{"formula": "bare TiN(100)", "case": "N atom (bonded to 2 C and Si, and to Ti of the surface; one of 2 alike) of intact adsorbed SiMe2(NMe2)2, coverage 0.86 per nm²", "xc": "r2SCAN ΔSCF on r2SCAN+rVV10 geometries", "remark": "not checked against measurements", "initial-state part of the N 1s shift (relative to N bonded to 2 C and Si in gaseous SiMe2(NMe2)2, after adding the adsorbate-free surface's work function) [eV]": 1.85}
{"formula": "diamond cubic Si", "sg": "Fd-3m", "case": "N on Si's site next to interstitial O, charge +1, atom: N with 4 Si at 1.93 to 2.08 Å, part of the defect", "xc": "r2SCAN ΔSCF", "remark": "such values missed their lab check; one k-point can split like atoms by about 0.3 eV", "initial-state part of the N 1s shift (relative to N on Si's site at charge -1) [eV]": 2.32}
{"formula": "Ru(0001)-(2×2) with 0.25 ML of O in hcp sites", "case": "N atom (bonded to 2 C and Zr; one of 2 alike) of intact adsorbed Zr(NMe2)4, adsorption density 0.99 nm⁻²", "xc": "r2SCAN ΔSCF on r2SCAN+rVV10 geometries", "remark": "not checked against measurements", "initial-state part of the N 1s shift (relative to N bonded to 2 C and Zr in gaseous Zr(NMe2)4, after adding the adsorbate-free surface's work function) [eV]": 1.64}
{"formula": "p(2×1)-O/Mo(110) (0.5 ML, threefold hollow)", "case": "N atom (bonded to 2 C and Hf; one of 2 alike) of intact adsorbed Hf(NMe2)4, adsorption density 0.89 nm⁻²", "xc": "r2SCAN ΔSCF on r2SCAN+rVV10 geometries", "remark": "not checked against measurements; partly dissociated, with a bond stretched by over 18%; at best metastable, as a reacted form is lower", "initial-state part of the N 1s shift (relative to N bonded to 2 C and Hf in gaseous Hf(NMe2)4, after adding the adsorbate-free surface's work function) [eV]": 1.49}
{"formula": "bare (001) surface of C54-TiSi2", "case": "N atom (bonded to 2 C and Si, and to Ti of the surface) of intact adsorbed SiMe2(NMe2)2, adsorption density 0.64 nm⁻²", "xc": "r2SCAN ΔSCF on r2SCAN+rVV10 geometries", "remark": "not checked against measurements; the thin slab distorts; the surface is metastable, as it has a lower form", "initial-state part of the N 1s shift (relative to N bonded to 2 C and Si in gaseous SiMe2(NMe2)2, after adding the adsorbate-free surface's work function) [eV]": 2.15}
{"formula": "bare NiAl(110)", "case": "N atom (bonded to 3 C, and to Al of the surface) of intact adsorbed NMe3, coverage 1.08 per nm²", "xc": "r2SCAN ΔSCF on r2SCAN+rVV10 geometries", "remark": "not checked against measurements", "initial-state part of the N 1s shift (relative to N bonded to 3 C in gaseous NMe3, after adding the adsorbate-free surface's work function) [eV]": 2.95}
{"formula": "beta-Si3N4", "case": "C dopant on a N site paired with a B dopant on a Si site, charge +2, on the N site with 3 Si at 1.73 Å, atom: N with 1 C at 1.35 Å and 2 Si at 1.87 to 1.89 Å, 1.3 Å from the defect", "xc": "r2SCAN ΔSCF", "remark": "such values missed their lab check", "initial-state part of the N 1s shift (relative to the same site in the perfect crystal) [eV]": 3.60}
{"formula": "uncovered, distorted (100) face of TaN in its cubic phase", "case": "N atom (bonded to H and 2 Si, and to Ta of the surface) of intact adsorbed SiMe3(NHSiMe3), adsorption density 0.65 nm⁻²", "xc": "r2SCAN ΔSCF on r2SCAN+rVV10 geometries", "remark": "not checked against measurements; the thin slab distorts; the surface is metastable, as it has a lower form; the slab is probably too thin, so it may be 0.4 eV off; at best metastable, as a reacted form is lower", "initial-state part of the N 1s shift (relative to N bonded to H and 2 Si in gaseous SiMe3(NHSiMe3), after adding the adsorbate-free surface's work function) [eV]": 2.19}